DFT results

* WSn in P6/mmm: r2SCAN E$_{f}$ 0.40 eV atom⁻¹
* TiZrCu2 in P4mm: HSE06 elastic tensor component C$_{13}$ 101.7 GPa, elastic tensor component C$_{33}$ 188.0 GPa, elastic tensor component C$_{44}$ 72.91 GPa, ν (Hill average) 0.295, aggregate compressional wave velocity V$_{P}$ 5.442 km/s, polycrystalline transverse sound velocity 2.937 km/s
* CdHg$_{3}$Te$_{4}$ in P-4m2: HSE06 calculated smallest direct gap 0.274 eV
* SiGeO$_{4}$ in Pnc2: r²SCAN+D3(BJ)-ATM lowest zone-center optical phonon frequency (negative if imaginary) 243.9 cm^-1, mean electronic dielectric constant ε$_{∞}$ 3.669, long-wavelength refractive index n$_{∞}$ averaged over polarisation directions 1.915
* Ta$_{3}$Mo$_{3}$Ge$_{2}$Si in P-62m: HSE06 volume per atom 15.5 Å^3/atom
* SrMnIrAs$_{2}$ in F222: LDA DOS near E$_{F}$ (about ±0.4 eV) 0.596 states/eV per atom, highest spin moment of any atom 2.086 μ_B
* Y$_{4}$Co$_{2}$Pt$_{2}$BC in I4/mmm: PET-OMat-S (machine-learned potential) volume per atom 18.2 Å^3/atom
* FeRh$_{3}$Al$_{2}$ in P4/mmm, ε_[100] = -3%, uniaxial: PBEsol+SOC magnetic moment per atom 0.67 μB/atom
* BaAu$_{2}$B$_{2}$ in I4/mmm: PBEsol DOS near E$_{F}$ (about ±0.2 eV) 0.357 states/eV per atom, unscreened plasma energy averaged over polarisation directions 5.385 eV, unscreened plasma energy in the basal plane 5.986 eV, ω$_{p}$ ∥ c 3.916 eV, bulk resistivity × MFP, directional mean 13.55 10⁻¹⁶ Ω m², ρλ figure of merit for basal-plane transport 11.61 10⁻¹⁶ Ω m²
* ZrWNb2N4 in P3m1: OFR2 volume per atom 10.7 Å^3/atom
* InAsO4 in Cmcm: TASK hole effective mass m$_{h}$* harmonically averaged over directions 1.711 mₑ
* GaAl2NP2 in P3m1, -1% biaxial strain in the (0001) plane: HSE06 strain energy 2.946 meV atom⁻¹, average in-plane stress (σ$_{xx}$ + σ$_{yy}$)/2 (tensile > 0) -2.628 GPa